Calculated properties

Within r²SCAN+rVV10, hexagonal In2 Mo1 S2 (P6̄m2, #187) is found to have a magnetic moment per atom of 0.0 Bohr magnetons per atom.
Within DFT (r2SCAN), tetragonal F4 Fe1 I2 Tl3 (P4/mmm, #123) is found to have a magnetic moment per atom of 0.0 Bohr magnetons per atom.
Within DFT (r2SCAN), rhombohedral Li2 Ru1 Si1 (R3̄m, #166) is found to have a magnetic moment per atom of 0.0 Bohr magnetons per atom.
rhombohedral Ca3 N1 P1 (R3̄c, #167) was studied in G0W0 from r²SCAN, where its min. Eg^dir (G0W0, r2SCAN start) equals 2.28 eV and its minimum direct gap minus fundamental gap from G0W0 on top of r2SCAN equals 0.00 eV.
Li2CoAlO4 (R-3m) was studied in r²SCAN+U, where its heat of formation equals -2.4 eV/atom.
Within G0W0 from r²SCAN, GaRhO3 (P63/mmc) is found to have a min. Eg^dir (G0W0, r2SCAN start) of 3.05 eV and a minimum direct gap minus fundamental gap from G0W0 on top of r2SCAN of 0.02 eV.
Within DFT (PBE), Fe8N (I4/mmm) is found to have a volume per atom of 11 A^3/atom.
Within DFT (r2SCAN), cubic Bi1 Li1 Mg2 (Fm3̄m, #225) is found to have a magnetic moment per atom of 0.0 Bohr magnetons per atom.
Within r²SCAN, from the optical spectrum, KPt2P2 (I4/mmm) is found to have an ωp,intra of 5.37 eV.
hexagonal Ca1 Rh6 Si4 (P6̄m2, #187) was studied in isotropic Eliashberg theory in PBEsol, where its isotropic Eliashberg Tc equals 0.0 K.
triclinic Mo3 Si3 Ti2 (P1, #1) was studied in r²SCAN+rVV10, where its calculated energy gap equals 0.0 eV.
K2Li2GeSe4 (C222) was studied in DFT (r2SCAN), where its D_calc equals 3.44 g/cm^3, its energy relative to competing phases equals 23 meV/atom and its cohesive energy equals 3.23 eV/atom.
orthorhombic Ca1 Cs2 O4 Si1 (Pca2₁, #29) was studied in DFT (r2SCAN), where its volume per atom equals 19 A^3/atom.
Within DFT (r2SCAN), tetragonal Hg4 Si1 Sr6 (P4/mmm, #123) is found to have a magnetic moment per atom of 0.0 Bohr magnetons per atom.
rhombohedral F6 Pt1 Sr1 (R3̄, #148) was studied in DFT (r2SCAN), where its calculated Eg^dir equals 3.29 eV.
Within RPBE, tetragonal Be12 Pd1 (I4/mmm, #139) (compare: mixture) is found to have a V0 (RPBE) of 8.73 A^3/atom and a ΔEf (RPBE) of -0.061 eV/atom.
Within r²SCAN+rVV10, averaged at 300 K, AgZn2GaTe4 (P-42m) is found to have an average hole effective mass of 0.47 m_e.
hexagonal B3 Ba2 Br1 S6 (P6̄, #174) was studied in hybrid DFT (HSE06), where its magnetic moment per atom equals 0.0 Bohr magnetons per atom.
TiO2 (Fd-3m) was studied in DFT (r2SCAN), where its heat of formation equals -3.1 eV/atom. When TiO2 (rutile, P42/mnm) is measured, the formation enthalpy is -944 kJ/mol (298 K).
Within r²SCAN+rVV10, RbSnAs (P63mc) is found to have a heat of formation of -0.5 eV/atom.
melilite-type Y₂Be₂SiO₇ was studied in DFT (r2SCAN), where its magnetic moment per atom equals 0.0 Bohr magnetons per atom.
Y3Zn4Te (R-3m) was studied in DFT (r2SCAN), where its magnetic moment per atom equals 0.0 Bohr magnetons per atom.
tetragonal H2 Pd1 Zr2 (I4/mmm, #139) was studied in DFT (r2SCAN), where its D_calc equals 7.48 g/cm^3, its energy relative to competing phases equals 61 meV/atom, its cohesive energy equals 4.62 eV/atom and its DOS at the Fermi level equals 0.67 per eV per atom.
cubic potassium hexachlorotechnetate (K₂TcCl₆) (Fm3̄m, #225) was studied in r²SCAN+rVV10, where its heat of formation equals -1.7 eV/atom.
rhombohedral Ga2 Li1 Mg2 (R3̄m, #166) was studied in DFT (PBEsol), where its volume per atom equals 18 A^3/atom.
Within DFT (r2SCAN), trigonal Ba1 Mg1 Mo2 O8 (P3̄m1, #164) is found to have a calculated energy gap of 4.6 eV.
hexagonal As1 Be4 Na4 P3 (P6̄m2, #187) (temperature: 300) was studied in Boltzmann equation in PET-MAD, on a structure that the potential relaxed and DFT didn't, where its κC/(κP + κC) at 300 K (phonon BTE, ML potential) equals 1 %, its Γ_4ph/Γ_total of heat-carrying modes (300 K, BTE, ML potential) equals 20 % and its Λ at κ_cum/κL = 0.5 (MLP-based phonon BTE, 300 K) equals 20.4 nm.
trigonal F2 K3 Na1 O6 P2 (P3̄m1, #164) was studied in r²SCAN+rVV10 (remark: without LO-TO splitting), where its highest Γ-point phonon frequency equals 1166 cm^-1.
NbN (P-62m) was studied in DFT (PBEsol), where its D_calc equals 7.89 g/cm^3 and its DOS at the Fermi level equals 0.15 per eV per atom. As measured, NbN (NaCl type, Fm-3m) has a density of 8.4 g/cm³.
cubic Cd2 Mg1 Pt1 (Fm3̄m, #225) was studied in DFT (r2SCAN), where its ωp,mid/ωp,max (principal values) equals 1.
Within r²SCAN+rVV10, hexagonal Cu3 K2 S3 (P6̄2m, #189) is found to have a volume per atom of 23 A^3/atom.
monoclinic Bi1 O6 Sb1 Sr2 (P2₁/c, #14) was studied in DD-r²SCANH with spin-orbit coupling, where its difference between the lowest direct and fundamental band gaps (E_dir − Eg) in DD-r2SCANH equals 0.61 eV.